Computed values

We ran DFT-HSE06 on a lanthanum dopant on a hafnium site neighboring interstitial hydrogen in HfO2 (space group Pca2_1) (charge +1, spin 1/2, about C1 symmetry, nucleus: Hf with 7 O at 2.02 to 2.29 Å, 2.09 Å from the atom with the most spin) (remark: a lower, rearranged state exists; the electron may be partly the host's own) and found that its Voronoi spin population of the atom is -0.011 electrons, its Ns↑ − Ns↓ in the atom's PAW sphere is -0.001 electrons and its atomic d spin population ρd (PAW sphere) is -0.011 electrons.

We ran DD-PBE0 on HSE06 geometries on a magnesium dopant on a silicon site neighboring a carbon self-interstitial in 4H-SiC (4H polytype, charge -1, spin 1/2, on the quasi-cubic site of Si, about Cs symmetry, nucleus: Si with 5 C at 1.85 to 1.95 Å, 1.95 Å from the atom with the most spin) and found that its Voronoi spin population of the atom is 0.053 electrons.

We ran DD-PBE0 on HSE06 geometries on Ga on Ti's site next to a vacancy of O in rutile TiO2 (space group P42/mnm) (charge 0, spin 1/2, about C1 symmetry, nucleus: Ti with 6 O at 1.86 to 2.03 Å, 2.83 Å from the atom with the most spin) (remark: the defect's images may have set the spin's place) and found that its Voronoi spin population of the atom is 0.110 electrons.

When Te on As's site next to a vacancy of Ga in zinc-blende GaAs (space group F-43m) (charge 0, spin 1, about C3v symmetry, nucleus: Ga with 4 As at 2.45 to 2.46 Å, 4.85 Å from the atom with the most spin, mean of 3 alike) is calculated with DFT-HSE06 (remark: the ground state is unsure; probably depends on the cell's size), the Voronoi spin population of the atom is -0.001 electrons, the Ns↑ − Ns↓ in the atom's PAW sphere is -0.001 electrons, the PAW-sphere p spin population of the atom is -0.002 electrons and the atomic d spin population ρd (PAW sphere) is 0.002 electrons.

We ran r²SCAN on HSE06 geometries on an oxygen dopant on a phosphorus site neighboring interstitial hydrogen in cubic InP (space group F-43m) (charge +1, spin 1/2, about C3v symmetry, nucleus: In with 1 O at 2.39 Å, 3 P at 2.52 to 2.55 Å and 1 H at 2.70 Å, 2.7 Å from the atom with the most spin, mean of 3 alike) (remark: this charge is never the stable one) and found that its Voronoi spin population of the atom is 0.020 electrons.

When a carbon dopant on an oxygen site neighboring a carbon dopant on an oxygen site in ordered Hf0.5Zr0.5O2 (space group Pc) (polar orthorhombic phase, Hf and Zr in alternate (001) planes, charge -1, spin 1/2, on the O site with 2 Hf and 2 Zr at a mean 2.19 Å and the O site with 2 Hf and 2 Zr at a mean 2.19 Å, about C1 symmetry, nucleus: Zr with 6 O at 2.04 to 2.76 Å and 2 C at 2.17 to 2.21 Å, 2.21 Å from the atom with the most spin) is calculated with DD-PBE0 on HSE06 geometries (remark: this charge is never the stable one), the Voronoi spin population of the atom is 0.013 electrons.

When a substitutional antimony dopant neighboring a substitutional selenium dopant in diamond cubic Si (charge 0, spin 1/2, about C3v symmetry, nucleus: Si with 3 Si at 2.33 to 2.34 Å and 1 Se at 2.42 Å, with the most spin, mean of 3 alike) is calculated with PBEsol on HSE06 geometries (remark: probably depends on the cell's size), the Voronoi spin population of the atom is 0.078 electrons.

When Mg on Si's site next to S on O's site in α-quartz SiO2 (space group P3221) (charge -1, spin 1/2, about C1 symmetry, nucleus: S with 1 Si at 2.08 Å and 1 Mg at 2.53 Å, part of the defect and with the most spin) is calculated with r²SCAN on HSE06 geometries, the Voronoi spin population of the atom is 0.741 electrons.

When Sc on Mg's site next to a vacancy of Mg in MgO (space group Fm-3m) (charge +1, spin 1, about C2v symmetry, nucleus: Sc with 6 O at 2.04 to 2.18 Å, part of the defect, 4.6 Å from the atom with the most spin) is calculated with DFT-HSE06 (remark: HSE06, which gave the structure, may spread the hole too far), the Voronoi spin population of the atom is 0.000 electrons.

We ran PBEsol on HSE06 geometries on Mn on Si's site in zinc-blende SiGe (space group F-43m) (an ordered alloy, charge -1, spin 2, about Cs symmetry, nucleus: Si with 4 Ge at 2.39 to 2.41 Å, 3.94 Å from the atom with the most spin, mean of 2 alike) (remark: may be spin-contaminated) and found that its Voronoi spin population of the atom is -0.001 electrons.

When a germanium dopant on an aluminum site neighboring a titanium dopant on an aluminum site in wurtzite AlN (space group P6_3mc) (charge +1, spin 1/2, about Cs symmetry, nucleus: Ti with 4 N at 1.95 to 2.11 Å, part of the defect and with the most spin) is calculated with PBEsol on HSE06 geometries, the Voronoi spin population of the atom is 0.779 electrons.

When an aluminum dopant on a silicon site neighboring a phosphorus dopant on a silicon site in hafnon (HfSiO4) (charge +1, spin 1/2, about Cs symmetry, nucleus: Si with 4 O at 1.63 Å, 3.31 Å from the atom with the most spin) is calculated with DFT-HSE06, the Voronoi spin population of the atom is -0.001 electrons.

We ran r²SCAN on HSE06 geometries on a chlorine dopant on an oxygen site neighboring a gallium dopant on an aluminum site in sapphire (Al2O3) (charge 0, spin 1/2, about C1 symmetry, nucleus: O with 3 Al at 1.81 to 1.90 Å and 1 Ga at 2.03 Å, 2.03 Å from the atom with the most spin) (remark: this charge is never the stable one) and found that its Voronoi spin population of the atom is 0.117 electrons.

When F on O's site next to Ga on Sn's site in rutile SnO2 (space group P42/mnm) (charge +1, spin 1/2, about Cs symmetry, nucleus: Sn with 6 O at 2.02 to 2.21 Å, 2.21 Å from the atom with the most spin) is calculated with PBEsol on HSE06 geometries, the Voronoi spin population of the atom is -0.006 electrons.

We ran DD-PBE0 on HSE06 geometries on a tin dopant on a phosphorus site in zinc blende GaP (charge +1, spin 1, about C3v symmetry, nucleus: Ga with 3 P at 2.32 to 2.34 Å and 1 Sn at 2.64 Å, 2.64 Å from the atom with the most spin, mean of 3 alike) (remark: the ground state is unsure) and found that its Voronoi spin population of the atom is 0.136 electrons.

When a substitutional silicon dopant neighboring interstitial hydrogen in diamond-cubic Ge (space group Fd-3m) (at the measured lattice, charge 0, spin 1/2, about C3v symmetry, nucleus: Si with 1 H at 1.59 Å and 3 Ge at 2.37 to 2.38 Å, part of the defect, 3.32 Å from the atom with the most spin) is calculated with DD-PBE0 on HSE06 geometries (remark: this charge is never the stable one; probably depends on the cell's size), the Voronoi spin population of the atom is 0.078 electrons.

When a lanthanum dopant on a zirconium site neighboring interstitial hydrogen in zircon (ZrSiO4) (charge +2, spin 1, about C1 symmetry, nucleus: Si with 4 O at 1.60 to 1.64 Å, 1.64 Å from the atom with the most spin) is calculated with PBEsol on HSE06 geometries (remark: the defect's images may have set the spin's place), the Voronoi spin population of the atom is -0.009 electrons.